First-principles data

At the DFT (r2SCAN) level, a Ti12Cr12C5(110) slab (#216) shows a work function φ of 3.86 eV.

At the r2SCAN+rVV10 level, Sn3O5 (P2/m) shows a volume per atom of 13.7 Å3/atom.

At the r2SCAN+rVV10 level, RuSe2 (P21/m) (no spin) shows a theoretical electronic band gap of 0.16 eV. Experiment gives RuSe2 (Pa-3) an optical gap of 1.0 eV (298 K).

At the DFT (r2SCAN) level, FePd6 (#12) shows a maximum magnetic moment on an individual atom of 3.59 μ_B, a saturation magnetisation μ_0M_s of 0.62 T and an absolute spin polarisation at the Fermi level of 61 %.

According to DFT (r2SCAN), a Lu2NiIn2Sn4(130) slab (#65) (no spin) has a work function φ of 4.28 eV.

At the DFT (r2SCAN) level, VPd6Sn (#123) shows a net magnetic moment μ of 0.00 μ_B/atom.

At the G0W0@HSE06 with spin-orbit coupling level, Sb2Te3 (#166) (start: HSE06) shows a G0W0 class margin of 0.25 eV and an E_inv (G0W0, negative for inverted bands) of -0.25 eV.

According to DFT (r2SCAN), CrFeB8 (P21/c) (no spin) has a formation enthalpy of -0.15 eV/atom.

According to DFT (r2SCAN), KNa2MnGa2O6(OH)4 (#1) has a formation enthalpy of -1.58 eV/atom.

According to GW (G0W0@r2SCAN), CsAg(NO3)F (#187) has a theoretical electronic band gap of 5.06 eV.

At the DFT (r2SCAN) level, BaSn2O5 (#166) shows a volumetric mass density of 6.96 g cm⁻³, a formation energy with respect to competing phases of 81 meV atom⁻¹ and a cohesive energy Ec of 5.00 eV/atom.

At the DFT (r2SCAN) level, RuCuZn2 (Cmcm) shows a modulus of rigidity (G) of 68 GPa and a tensile modulus of 179 GPa.